Compound  Symmetry  Functional  Mean distance from the Al site to its 4 nearest neighbours [Å]
Al6As5Sb  Cm  PBEsol  2.496
Al8Se7S  Pm  r2SCAN+D3(BJ)  2.461